{"formula": "PdCu6Al7", "sg": "P2/m", "xc": "HSE06", "density of states within about 0.4 eV of the Fermi level [states/eV per atom]": 0.171}
{"formula": "Hf₃SnSe₇Te", "sg": "P3m1", "xc": "SG4", "remark": "doubtful: the average over energy may be far from the value at the Fermi level itself, and can even change the other way", "density of states within about 0.4 eV of the Fermi level [states/eV per atom]": 0.187}
{"formula": "NiPd₃Au₂Sn₈", "sg": "Pm", "xc": "optB86b-vdW", "density of states within about 0.4 eV of the Fermi level [states/eV per atom]": 0.370}
{"formula": "Sb₂CrO₂S₃", "sg": "I4/mmm", "case": "opposite spins on successive (001) layers", "xc": "HSE06", "density of states within about 0.4 eV of the Fermi level [states/eV per atom]": 0.254, "largest spin moment on one atom [μB]": 2.888}
{"formula": "Heusler VRu₂Ga", "xc": "TPSS", "density of states within about 0.4 eV of the Fermi level [states/eV per atom]": 0.294}
{"formula": "Ti4NbMo3Fe4", "sg": "P2/m", "case": "at 16 GPa", "xc": "PBEsol", "density of states within about 0.4 eV of the Fermi level [states/eV per atom]": 1.026}
{"formula": "Ag₃Rh₃Ir₆Al₄", "sg": "Cm", "case": "under 4 GPa", "xc": "vdW-DF2", "density of states within about 0.4 eV of the Fermi level [states/eV per atom]": 0.843}
{"formula": "Sn₆In₆P₂N", "sg": "C2/m", "case": "with the lattice vectors of Ti₆In₆P₂N", "xc": "r2SCAN", "density of states within about 0.4 eV of the Fermi level [states/eV per atom]": 0.332}